Calculated properties

hybrid DFT (HSE06) run on In-site Zn complexed with added H near the boundary between amorphous Al2O3 and the (001) face of bixbyite In2O3, 3.9 Å away from interface 1, within the bixbyite In2O3 (remark: one site in one model; shallow levels aren't counted) finished: q_stable (E_F = E_VBM of bixbyite In2O3) = 2 e, q_stable (E_F = E_CBM of bixbyite In2O3) = 0.00 e